DFT results

We ran GAM on cubic MgBa2SeO6 (space group #225) and found that its lowest zone-center optical phonon frequency (negative if imaginary) is 133.8 cm-1.